With PBE+D3, we obtain for K<sub>3</sub>NaAu<sub>8</sub> (P3m1, no. 156) (remark: doubtful: it includes the strain energy of another functional's geometry) a mixing energy relative to KAu<sub>2</sub> and NaAu<sub>2</sub> in the P63/mmc structure of 6.368 meV per atom.